Simulation summary

| Compound | Case | Functional | Remark | Result |
|---|---|---|---|---|
| reaction HCl + Ge(OH)2(GeH3)(OGeH3) → GeH3(OH) + GeCl(OH)2(GeH3) in aqueous solution | solutes in molecular (undissociated) form, 1 M in pure water, implicit solvation only | r2SCAN-D4/SMD//B3LYP-D4 | checked against only a few measurements | Gibbs energy of reaction at 25 °C -41.2 kJ/mol |
| the aqueous reaction NH2OH + Ge(OH)(GeH3)3 → Ge(OH)(GeH3)2(ONH2) + GeH4 | undissociated molecules at 1 mol/L in pure water, no explicit solvent | ωB97M-V/SMD//B3LYP-D4 | checked against only a few measurements | Gibbs energy of reaction at 25 °C -6.3 kJ/mol; electronic energy of reaction -0.2 kJ/mol |
| reaction HF + ZrF3(NH2) → NH3 + ZrF4 in aqueous solution | solutes in molecular (undissociated) form, 1 M in pure water, implicit solvation only | DLPNO-CCSD(T)/CBS//B3LYP-D4 plus ωB97M-V/SMD solvation | checked against only a few measurements; the continuum hydrates HF too weakly | Gibbs energy of reaction at 25 °C -113.5 kJ/mol |
| aqueous reaction CH3C(O)OOH + H16GeOSi9 (SMILES O[Si]12[SiH2][SiH]3[SiH2][SiH]([SiH2][SiH]([SiH2]3)[GeH2]1)[SiH2]2) → CH3COOH + H16GeO2Si9 (SMILES O[Si]12[O][GeH2][SiH]3[SiH2][SiH]([SiH2][SiH]([SiH2]3)[SiH2]1)[SiH2]2) | solutes in molecular (undissociated) form, 1 M in pure water, implicit solvation only | r2SCAN-D4/SMD//B3LYP-D4 | checked against only a few measurements | Gibbs energy of reaction at 25 °C -410.3 kJ/mol |
| conversion of HCl + TiF3(OSi(OH)3) to Si(OH)4 + TiF3Cl in water | solutes in molecular (undissociated) form, 1 M in pure water, implicit solvation only | PBE0-D3(BJ)/SMD//B3LYP-D4 | checked against only a few measurements | Gibbs energy of reaction at 25 °C -2.5 kJ/mol |
| reaction HCl + In(OH)2(OInCl2(H2O))(H2O) → InCl3(H2O) + In(OH)3(H2O) in water | solutes in molecular (undissociated) form, 1 M in pure water, implicit solvation only | DLPNO-CCSD(T)/CBS//B3LYP-D4 plus ωB97M-V/SMD solvation | checked against only a few measurements | Gibbs energy of reaction at 25 °C -39.8 kJ/mol |
| the aqueous reaction HOCl + H16O2Si10 (SMILES O[Si]1(O)[SiH]2[SiH2][SiH]3[SiH2][SiH]([SiH2]2)[SiH2][SiH]1[SiH2]3) → HCl + H16O3Si10 (SMILES O[Si]1(O)O[SiH]2[SiH2][SiH]3[SiH2][SiH]([SiH2]2)[SiH2][SiH]1[SiH2]3) | undissociated molecules at 1 mol/L in pure water, no explicit solvent | PBE0-D3(BJ)/SMD//B3LYP-D4 | checked against only a few measurements | Gibbs energy of reaction at 25 °C -407.7 kJ/mol |
| reaction HF + Ge(OH)(SiH3)3 → H2O + GeF(SiH3)3 in aqueous solution | solutes in molecular (undissociated) form, 1 M in pure water, implicit solvation only | r2SCAN-D4/SMD//B3LYP-D4 | checked against only a few measurements; the continuum hydrates HF too weakly | Gibbs energy of reaction at 25 °C -32.1 kJ/mol |